With rev-vdW-DF2, we obtain for one substitutional iridium atom on the molybdenum sublattice 2.4 Å below the hexagonal MoSi2(10-11) surface terminated by silicon an Ir z-coordinate relative to the top atoms of the clean slab (positive towards vacuum) of -2.48 angstrom, an off-site displacement of Ir of 0.15 angstrom, a nearest-neighbor Ir–Si distance of 2.49 angstrom, a nearest-neighbor Ir–Mo distance of 3.02 angstrom, a Bader net atomic charge Q(Ir) of -1.28 e and a Δr_max (host atoms) of 0.38 angstrom.
Calculations on Ir-doped stepped Mo(321) (one substitutional dopant in the top plane) with rev-vdW-DF2 yield an Ir z-coordinate relative to the top atoms of the clean slab (positive towards vacuum) of -0.08 angstrom, an off-site displacement of Ir of 0.09 angstrom, a nearest-neighbor Ir–Mo distance of 2.54 angstrom, a Bader net atomic charge Q(Ir) of -1.07 e and a Δr_max (host atoms) of 0.09 angstrom.